Q: What does r2SCAN meta-GGA give for Ti4Ru5Ga in P4/mmm, No. 123?
A: The average atomic basin volume of titanium from Bader analysis is 9.0 Å^3, the average atomic basin volume of ruthenium from Bader analysis is 18.9 Å^3 and the average atomic basin volume of gallium from Bader analysis is 11.6 Å^3.

Task: estimate the r2SCAN meta-GGA result for PdAg2Zn4 in P2/m, No. 10.
Answer: elastic constant C11 168 GPa, elastic constant C12 78.6 GPa, elastic constant C13 87.1 GPa, elastic constant C22 129 GPa, elastic constant C23 79.4 GPa and elastic constant C33 156 GPa

Q: What does r2SCAN meta-GGA give for Rb3RuH7 in Fmm2, No. 42?
A: The Rb 4p orbital occupancy per atom is 6.0, the occupied Rb 4p band center relative to the valence band maximum is -11.34 eV, the Ru 4d orbital occupancy per atom is 7.5, the occupied Ru 4d band center relative to the valence band maximum is -1.58 eV, the H 1s orbital occupancy per atom is 1.3 and the occupied H 1s band center relative to the valence band maximum is -2.78 eV.

Task: estimate the r²SCAN+rVV10 result for BaAgScSe3 in Cmcm.
Answer: Ag 4d orbital occupancy per atom 9.7, occupied Ag 4d band center relative to the valence band maximum -4.24 eV, Ba 5p orbital occupancy per atom 6.0, occupied Ba 5p band center relative to the valence band maximum -13.07 eV, Sc 3d orbital occupancy per atom 1.6 and Se 4p orbital occupancy per atom 5.0